DFT results

a-InGaZnO4 with a surface OH coverage of 6.9 per nm², MoOCl4 adsorbed, in-plane cell area 1.16 nm² by optB88-vdW//r²SCAN+rVV10 (remark: not checked against measurements; includes a rearrangement of the surface; one patch of a glass that a learned potential made; the adsorbed molecule has a nearly broken bond; the slab has a lower form) → molecular adsorption energy (negative if bound) -2.40 eV
W (110), bare, reaction WCl5 → WCl4* + Cl* at a full inhibitor layer of butanethiol (bound by BuSH → C4H9S* + ½ H2; 6.1 per nm²), in-plane cell area 1.48 nm² by rev-vdW-DF2//r²SCAN+rVV10 (remark: not checked against measurements; the inhibitors move aside, over an unknown barrier) → reaction energy (from the separated reactants to the adsorbed products) 0.77 eV
amorphous Si3N4, surface groups: 4.3 NH2/nm² + 4.3 NH/nm², reaction Ru(acac)2(CO)2 → Ru(acac)2(CO)* + CO (Ru(acac)2(CO)2 = bis(acetylacetonato)dicarbonylruthenium), A = 2.33 nm², P = 10 Pa by transition-state theory on r²SCAN+rVV10 (remark: this method missed its lab check on sticking probabilities; its edge-sharing tetrahedra may be unusually reactive; one patch of a glass that a learned potential made; the saddle may be that of another motion; the slab has a lower form; with estimated vibrations) → log10 of the prefactor of the reaction from the adsorbed state in s⁻¹ (250 °C) 11.0, log10 of the rate constant of the reaction from the adsorbed state in s⁻¹ (250 °C) -8.4
hydroxylated (-111) surface of monoclinic HfO2 with terminal and bridging OH coverages of 2.3 and 2.3 nm⁻², respectively, reaction O-H* + Ru(EtCp)2 → O-Ru(EtCp)* + EtCpH (Ru(EtCp)2 = bis(ethylcyclopentadienyl)ruthenium) at a full inhibitor layer of aniline (bound by aniline + OH* → C6H6N* + H2O; 4.6 per nm²), less one molecule per cell,, A = 1.31 nm², P = 10 Pa by transition-state theory on HSE06-D3(BJ)//r²SCAN+rVV10 (remark: not checked against measurements; from a constrained structure, not a true saddle; with estimated vibrations) → Arrhenius activation energy of the reaction from the adsorbed state (250 °C) 6.42 eV, log10 of the rate constant of the reaction from the adsorbed state in s⁻¹ (250 °C) -48.7, log10 of the reaction probability per collision (250 °C) -60.0